Computed values

CdTe (space group F-43m), in compression along [111], other stresses relaxed | DFT (r2SCAN) | length of the most stretched Cd–Te bond at 10% compressive strain 2.827 Å | length of the most stretched Cd–Te bond at 12% compressive strain 2.828 Å | length of the most stretched Cd–Te bond at 14% compressive strain 2.831 Å | length of the most stretched Cd–Te bond at 16% compressive strain 2.835 Å | length of the most stretched Cd–Te bond at 18% compressive strain 2.840 Å | length of the most stretched Cd–Te bond at 20% compressive strain 2.847 Å
bare α-Al2O3(0001), O atom (bonded to C, and to Al of the surface; O-C 1.24 Å, O-surface Al 1.95 Å) of intact adsorbed dicobalt hexacarbonyl tert-butylacetylene, coverage 0.73 per nm² | PBEsol ΔSCF on r2SCAN+rVV10 geometries (remark: not checked against measurements; a bond of the surface opens; less sure, as electrons probably drifted into a level that the hole pulls down) | core-level O 1s binding-energy shift (relative to O bonded to C in gaseous CCTBA) -1.77 eV